Simulation summary

At the r²SCAN level, a neutral Cu vacancy (next to 1 Au, 1 Cu and 6 Sn) in AuCuSn2 in P-3m1 (36-atom cell) shows a mean radial shift ⟨Δr⟩ of the defect's first neighbours (negative if inward) of -0.072 Å and a largest displacement of a host atom of 0.099 Å. At the r²SCAN level, a neutral P-site vacancy (VP) (site 5 of 5) in Al$_{4}$In$_{2}$P$_{5}$As in #156 (48 atoms per supercell) shows a mean radial shift ⟨Δr⟩ of the defect's first neighbours (negative if inward) of -0.149 Å and a largest displacement of a host atom of 0.326 Å. At the r²SCAN level, a neutral Sb-site vacancy (VSb) (next to 1 Al and 3 In) in AlIn$_{6}$P$_{5}$Sb$_{2}$ in #160 (42 atoms per supercell) shows a mean radial shift ⟨Δr⟩ of the defect's first neighbours (negative if inward) of -0.323 Å and a largest displacement of a host atom of 0.602 Å. According to r2SCAN+rVV10, a neutral Mo-site vacancy (VMo) (site 3 of 3) in Mo$_{3}$TaSe$_{6}$Te$_{2}$ in #1 (24 atoms per supercell) has a mean radial shift ⟨Δr⟩ of the defect's first neighbours (negative if inward) of 0.007 Å and a largest displacement of a host atom of 0.409 Å. According to r²SCAN, a neutral Ru-site vacancy (VRu) in RuY$_{3}$Ba in #194 (30 atoms per supercell) has a mean radial shift ⟨Δr⟩ of the defect's first neighbours (negative if inward) of -0.007 Å and a largest displacement of a host atom of 0.066 Å. According to GGA-PBEsol, a neutral Fe-site vacancy (VFe) (site 1 of 2) in FeLa in #194 (32 atoms per supercell) has a mean radial shift ⟨Δr⟩ of the defect's first neighbours (negative if inward) of -0.105 Å and a largest displacement of a host atom of 0.105 Å. According to r²SCAN, a neutral Fe-site vacancy (VFe) (site 2 of 2) in PtCoFe$_{2}$ in #119 (36 atoms per supercell) has a mean radial shift ⟨Δr⟩ of the defect's first neighbours (negative if inward) of -0.044 Å and a largest displacement of a host atom of 0.152 Å. According to r²SCAN, neutral Ni on the Rh site (NiRh) in Ni$_{2}$FeRhO$_{6}$ in #146 (40 atoms per supercell) has a mean radial shift ⟨Δr⟩ of the defect's first neighbours (negative if inward) of -0.004 Å and a largest displacement of a host atom of 0.069 Å.